DFT results

Calculations on monoclinic Mg3TeSe2 [#9] with G₀W₀@r2SCAN yield a computed minimum direct gap minus fundamental gap from G0W0, excluding exciton binding of 0.01 eV.
With G₀W₀@r2SCAN, we obtain for rhombohedral Ho3ScO6 [#148] (remark: 4f levels left out) a computed minimum direct gap minus fundamental gap from G0W0, excluding exciton binding of 0.00 eV.
With G₀W₀@r2SCAN, we obtain for monoclinic NaVO2F2 [#4] a computed minimum direct gap minus fundamental gap from G0W0, excluding exciton binding of 0.65 eV.
Calculations on orthorhombic SrSn2O3 [#54] with G₀W₀@r2SCAN yield a computed minimum direct gap minus fundamental gap from G0W0, excluding exciton binding of 0.18 eV.
With G₀W₀@r2SCAN, we obtain for Zn4Se3S [P-43m] a computed minimum direct gap minus fundamental gap from G0W0, excluding exciton binding of 0.00 eV.
Calculations on SrCeO3 [R-3] with G₀W₀@r2SCAN yield a computed minimum direct gap minus fundamental gap from G0W0, excluding exciton binding of 0.03 eV.
Calculations on rhombohedral BaAl2Sb2O7 [#155] with G₀W₀@r2SCAN yield a computed minimum direct gap minus fundamental gap from G0W0, excluding exciton binding of 0.25 eV.
With G₀W₀@r2SCAN, we obtain for ilmenite-type magnesium metagermanate [#148] a computed minimum direct gap minus fundamental gap from G0W0, excluding exciton binding of 0.13 eV.
Calculations on trigonal SrMg2N2 [#164] with G₀W₀@r2SCAN yield a computed minimum direct gap minus fundamental gap from G0W0, excluding exciton binding of 0.00 eV.
With G₀W₀@r2SCAN, we obtain for rhombohedral Bi6MoO12 [#148] a computed minimum direct gap minus fundamental gap from G0W0, excluding exciton binding of 0.31 eV.
With G₀W₀@r2SCAN, we obtain for Na2BSO4F3 [P-1] a computed minimum direct gap minus fundamental gap from G0W0, excluding exciton binding of 0.08 eV.
With G₀W₀@r2SCAN, we obtain for cubic MgCd3Te4 [#215] a computed minimum direct gap minus fundamental gap from G0W0, excluding exciton binding of 0.00 eV.